First-principles data

dissociation of H from adsorbed SiH3OC(CH3)(CHC(CH3)(O)), leaving SiH2OC(CH3)(CHC(CH3)(O))* with H* also adsorbed, at Mo(321)
functional: optB88-vdW//rev-vdW-DF2
remark: the same calculation in rev-vdW-DF2 missed its lab check; it probably has a faster way to split
saddle-point energy with respect to the gaseous reactant: -3.77 eV

bare (111) surface of Cu2O, ordered monolayer of the phosphonic acid C11H23O3P (R-PO(OH)2 → RPO3H* + H*, R = undec-10-enyl, H* on a surface anion), 3.23 molecules per nm², 1 per cell
functional: r²SCAN+rVV10 on rev-vdW-DF2 geometries
remark: this kind of calculation missed its lab check; such changes were mostly too negative; a non-stoichiometric surface may be more stable; includes a rearrangement of the surface
Φ_coated − Φ_uncoated (step in E_vac at zero band bending): -0.68 eV

amorphous InGaZnO4 (cooled at 3 K/ps), O atom (bonded to 1 In, 1 Ga and 2 Zn; 3.12 Å from the defect) at interstitial H (charge -1; as H on metal; nearest metals Zn at 1.6 Å, Zn at 1.8 Å, Ga at 2.8 Å, Ga at 3.0 Å and In at 3.1 Å)
functional: LAK on r²SCAN geometries
remark: such values missed their lab check; a learned potential made the glass; usually not the lowest form at this charge
¹⁷O NMR quadrupolar coupling parameter C_Q: -3.35 MHz

amorphous Ta2O5 with 4.7 OH per nm², reaction O-[C3H9Si]* + Ru(EtCp)2 → O-Ru(EtCp)* + [C3H9Si]EtCp (Ru(EtCp)2 = bis(ethylcyclopentadienyl)ruthenium) at a full inhibitor layer of (dimethylamino)trimethylsilane (bound by SiMe3(NMe2) + H* → SiC3H9* + C2H7N; 3.9 per nm²), less one molecule per cell,, 1.27 nm² cell, gas at 10 Pa
functional: transition-state theory on r²SCAN+rVV10
remark: not checked against measurements; a higher saddle may lie on the way; crowded by its periodic images; from a constrained structure, not a true saddle; one patch of a glass that a learned potential made; the slab has a lower form; with estimated vibrations
log10 of the attempt frequency for reaction from the adsorbed state in s⁻¹ at 250 °C: 12.0
log10 of the rate constant from the adsorbed state in s⁻¹ at 250 °C: -17.3

amorphous Al2O3 film on amorphous InGaZn4O7, mean line of the regular O atoms inside the amorphous InGaZn4O7 in a stack
functional: PBEsol on HSE06 geometries
remark: one small model of the interface
site-to-site standard deviation of the initial-state O 1s binding energy shift: 0.35 eV

AlAs4In3 in P-43m, no. 215, point defect B_i, an ordered alloy
functional: HSE06
remark: a charge may not be stable; a lower state may be missing; this method missed its lab check
maximum stable charge state, q_max: 3 e

gaseous Al(allyl)2, name: bis(allyl)aluminium
functional: ωB97M-V//ωB97X-D3(BJ)
energy of the relaxed cation relative to the cation at the neutral geometry: -0.95 eV
energy change on structural relaxation of the anion after vertical electron attachment: -0.38 eV

β-silicon nitride, point defect Sb_N, charge -1, spin 1/2, on the N site with 3 Si at a mean 1.74 Å, about Cs symmetry, nucleus: Si with 3 N at 1.76 to 1.83 Å and 1 Sb at 2.36 Å, with the most spin
functional: PBEsol on HSE06 geometries
remark: this charge is never the stable one; the isotropic part lacks core polarization
isotropic hyperfine interaction with the ²⁹Si nucleus: -464 MHz
A_dip(²⁹Si) (A∥ = A_iso + 2A_dip): -27.7 MHz

α-PbO2-type TiO2 with 1 Dy and 1 Ta both substituting for Ti per 8 formula units, lowest arrangement found, stress-free, space group C2
functional: r²SCAN+rVV10
remark: not checked against measurements; the α-PbO2-type cell is partly reconstructed; the α-PbO2-type cell's phonons weren't tested
⟨Ti–X⟩ bond length: 1.939 Å
effective CN of Ti atoms: 5.5
⟨Ta–X⟩ bond length: 2.078 Å
effective CN of Ta atoms: 6.8
⟨Dy–X⟩ bond length: 2.286 Å
effective CN of Dy atoms: 7

reaction Ti(N(CH3)2)(NH3)* → Ti(N(CH3)2)(NH2)* + H* on N/Ti-terminated TiN(100)
functional: optB88-vdW//rev-vdW-DF2
remark: the same calculation in rev-vdW-DF2 missed its lab check; the barrier may be too low, as DFT didn't follow the whole path
energy barrier for the surface reaction from the adsorbed initial state: 0.40 eV

InCl(NH2)⁻ + NH2 channel of dissociative attachment to InCl(NH2)2 in the gas phase
functional: B2GP-PLYP-D3(BJ)//ωB97X-D3(BJ)
remark: not checked against measurements
thermodynamic threshold (T = 0 K): 0.36 eV

CH2NH adsorbed on the W (110) facet
functional: rev-vdW-DF2
remark: this method missed its lab check
ΔE_ads (negative for stable adsorption): -2.82 eV
formation energy relative to CH4(g), NH3(g) and H2(g): -0.41 eV

reaction SiH3* → SiH2* + H* on Si-terminated ZrSi2(021) (axes c < a < b)
functional: harmonic transition-state theory on optB88-vdW//rev-vdW-DF2
remark: the same calculation in rev-vdW-DF2 missed its lab check on barriers
log10(k_f/s⁻¹) at 200 °C: 7.2
log10(k_f/s⁻¹) at 300 °C: 8.2
log10(k_f/s⁻¹) at 400 °C: 8.8
log10 k_b (s⁻¹ per site, unit coverages) at 300 °C: 6.7

an isolated pair of neutral Lu and Hf atoms, lowest electronic state found, relative to the separate atoms
functional: scalar-relativistic r²SCAN
remark: not checked against measurements
interatomic potential at 0.4 Å: 9729.9 eV
interatomic potential at 0.45 Å: 6736.5 eV
interatomic potential at 0.5 Å: 4774.1 eV
interatomic potential at 0.6 Å: 2446.8 eV
interatomic potential at 0.7 Å: 1308.9 eV
interatomic potential at 0.8 Å: 736.5 eV

the aqueous oxidation of the Si-C bond of SiF3-CH3 (a cluster model of a low-k organosilicate) by H2O2 with F⁻, 3 further explicit waters, etchant at 1 mol/L, its parts already together, multistep oxidation
functional: ωB97M-V/SMD//B3LYP-D4
remark: this method missed its lab check
complexation free energy at 25 °C (reactant complex minus separated reactants): 25.6 kJ mol⁻¹
Gibbs energy of activation for TS1 measured from the separated reactants (Si-O formation and H transfer, 25 °C): 35.3 kJ mol⁻¹
Gibbs energy of the addition intermediate at 25 °C measured from the isolated reactants: 25.5 kJ mol⁻¹
G(product complex) − G(separated reactants) at 25 °C: -351.6 kJ mol⁻¹

gas-phase reaction SiH3OCH3 → SiHOCH3 + H2
functional: PBE0-D3(BJ)
magnitude of the imaginary vibrational wavenumber at the saddle point: 1217 1/cm
shortest Si-H distance in the transition state (breaking bond): 1.514 Å
longest Si-H distance in the transition state (breaking bond): 1.688 Å
forming H–H bond length in the transition state: 1.207 Å